A surface Al atom (bonded to 6 Ru and Al, and to O of the adsorbate; 0.1 Å above the adsorbate-free surface's top heavy atom; one of 2 alike) beside reacted O2 (split into 2 × O (on Al and Ru)) on clean (110) surface of RuAl (coverage = 1.00/nm2) was studied in RPBE ΔSCF on r2SCAN+rVV10 geometries (remark: its lab check passed, but had no case like this; other products may be lower), where its Al 2p3/2 relative binding energy (substrate line set to zero) equals 0.48 eV.

The recoil ejection of H from the surface of initially bare W(110), then modified (added H: 28.3 per nm²) (kick along the outward normal to the H atom, which has 1 H-W bond to the surface and is outermost, 0.85 nm² cell at 0 K) was studied in RPBE on r2SCAN geometries (remark: the same calculation in r2SCAN missed its lab check on differences between elements' cohesive energies), where its single-point removal energy of neutral H with no geometry optimization equals 2.26 eV.

The reaction Si-N + H2O → Si-OH + H-N of one molecule with one Si-N bond in non-crystalline SiBCN with 8 atom % H (represented by Si28B24N54C8H10) (at one 1.81 Å bond picked for a low product, with the attacked Si bonded to 4 N, and the leaving N to 2 B and 1 Si at angles of 98° and 110° to the bond) was studied in PBE0-D3(BJ) on r2SCAN+rVV10 geometries (remark: the glass is a bond-switching model; this glass's gap and easiest reactions may be those of defects), where its calculated band gap at Γ of the host cell before the molecule is added equals 3.82 eV.

An In atom (with a share of the trapped electrons; neighbours O at 2.16, 2.18, 2.32 and 2.36 Å; nearest metal In at 2.90 Å; 5.51 Å from the defect) at interstitial H (charge -1; as a hydroxyl; nearest metals In at 2.6 Å, In at 2.6 Å, Zn at 2.7 Å, Zn at 2.8 Å and Zn at 3.0 Å) in a-In–Ga–Zn–O with cation ratio In:Ga:Zn = 2:1:2 was studied in r2SCAN ΔSCF (remark: not checked against measurements; a learned potential made the glass; it may ionize in a larger cell; metals trap two of the electrons, and in HSE06 such forms are almost never as stable as charge +1; includes a lasting rearrangement of the glass; without the cell's charged background, about 0.2 eV higher per unit of positive charge), where its In 3d XPS binding energy shift vs. the mean over In atoms in the defect-free film equals -0.33 eV.